NaLiMn<sub>2</sub>Cl<sub>6</sub> in R3, No. 146 | LDA | shear modulus (Hill average): 14.93 GPa | Young's modulus (Hill average): 39.70 GPa | highest zone-centre vibration of the computed cell: 264.4 cm⁻¹ | largest spin moment on one atom: 4.370 μB | magnetocrystalline anisotropy (positive for an easy axis): 0.004 meV/atom | magnetocrystalline anisotropy per volume (positive for an easy axis): 0.029 MJ/m³
Cu<sub>8</sub>Al in I4/mmm, No. 139 | PET-OMat-S (machine-learned potential) | shear modulus (Hill average): 49.48 GPa | Young's modulus (Hill average): 132.5 GPa | elastic constant C11: 225.1 GPa | elastic constant C12: 67.64 GPa | elastic constant C13: 119.9 GPa | elastic constant C33: 170.2 GPa